Calculated properties

At the HSE06 ΔSCF on r2SCAN+rVV10 geometries level, a C atom (in a molecule with no bond to the surface; bonded to O and 2 C; one of 2 alike) of intact adsorbed acetylacetone (enol) on α-cristobalite SiO2(101) slab with single (Q3) silanols at a coverage of 4.9 nm⁻² (at a coverage of 0.61/nm²) (remark: not checked against measurements) shows a core-level C 1s binding-energy shift (relative to C bonded to O and 2 C in gaseous Hacac, C-O 1.25 Å, C-C 1.43 to 1.50 Å) of 0.36 eV.
According to PBEsol ΔSCF on r2SCAN+rVV10 geometries, a C atom (in C11H19O2; bonded to 4 C; one of 2 alike) of reacted 2,2,6,6-tetramethyl-3,5-heptanedione (enol) (split into C11H19O2 (on Hf) and H (on O)) on hydroxylated monoclinic HfO2(-111), with 2.3 terminal OH and 2.3 bridging OH per nm² (coverage 0.57 per nm²) (remark: not checked against measurements; other products may be lower) has a core-level C 1s binding-energy shift (relative to C bonded to 4 C in gaseous Hthd, a mean over 2 such atoms) of -0.35 eV.
At the r2SCAN ΔSCF on r2SCAN+rVV10 geometries level, a C atom (bonded to H and 2 C, and to Ru of the surface; one of 4 alike) of intact adsorbed NiCp2 on Ru(0001) (clean surface) (at a coverage of 0.99/nm²) (remark: not checked against measurements; partly dissociated, with a bond stretched by over 18%) shows a core-level C 1s binding-energy shift (relative to C bonded to 4 H in gaseous CH4, after adding the adsorbate-free surface's work function) of -1.92 eV, an initial-state part of the C 1s shift (relative to C bonded to 4 H in gaseous CH4, after adding the adsorbate-free surface's work function) of 2.32 eV and a final-state (screening) part of the C 1s shift (relative to C bonded to 4 H in gaseous CH4, after adding the adsorbate-free surface's work function) of -4.24 eV.